First-principles data

Formula & Case & Method & Remark & Result \\
\hline
O vacancy with added N near the amorphous HfO$_{2}$/amorphous SiO$_{2}$ interface & 1.5 Å into the a-SiO$_{2}$ from interface 1 & HSE06 & one site in one model; a metastable level; this method missed its lab check & ε(+1/0) − E$_{VBM}$, a-HfO$_{2}$ 2.09 eV; ε(0/-1) − E$_{VBM}$, a-HfO$_{2}$ 1.60 eV \\
near-interface V_O, amorphous HfO$_{2}$ on 1L MoS$_{2}$ & 6.1 Å from interface 2 in a-HfO$_{2}$, coordinated by 3 Hf & HSE06+D3(BJ) & one site in one model; one charge is only metastable; not converged with the cell's size; a lower structure may be missing; this method missed its lab check & ε(+2/0) − E$_{VBM}$, a-HfO$_{2}$ 4.22 eV; trap level (+2/0) below E$_{C}$ of a-HfO$_{2}$ 1.33 eV \\
near-interfacial H_i defect in an a-HfO$_{2}$/a-Al$_{2}$O$_{3}$ stack & z = 2.7 Å into a-HfO$_{2}$ (z = 0 at interface 1), nearest bonded atoms 1 O at q = +1 and 2 Hf at q = -1 & HSE06 & one site in one model; a metastable level; includes a wider rearrangement of the stack; the H stays a proton, with its electrons on the stack's own atoms; its depth differs with its charge; this method missed its lab check & ε(+1/0) − E$_{VBM}$, a-HfO$_{2}$ 5.04 eV; trap level (+1/0) below E$_{C}$ of a-HfO$_{2}$ 0.51 eV; ε(+1/0) − E$_{VBM}$, a-Al$_{2}$O$_{3}$ 5.20 eV; trap level (+1/0) below E$_{C}$ of a-Al$_{2}$O$_{3}$ 0.23 eV \\